When the etch step (*O)SiCl3 + HCl(g) + H2O(g) → *OH + H2O(g) + SiCl4(g) (HCl breaking the last Si-O back bond, with H2O as the proton's relay; once the site has reacted with 2 HCl) on a-SiO2 with 4.1 surface OH sites per nm² (reacting Si: initial d(Si-O) = 1.61 Å, d(Si-Cl) = 2.01, 2.03, 2.04 Å, 1.61 Å bond broken, 1.45 nm² supercell) is calculated with HSE06-D3(BJ)//r²SCAN+rVV10 (remark: not checked against measurements; a proton is already shared or passed in the adsorbed state; one patch of a glass that a learned potential made; one site of one small amorphous model; the surface is metastable, as it has a lower form), the co-adsorption energy of both molecules before reaction (negative if bound) is -1.09 eV.